First-principles data

compound  method  remark  result
amorphous B25Fe65Si10  r2SCAN  a learned potential made the glass  mass per unit volume 6.84 g cm⁻³
amorphous Si–H (56 at.% Si and 44 at.% H, 1.927 g/cm3)  r2SCAN  a learned potential made the glass  static dielectric constant 11.186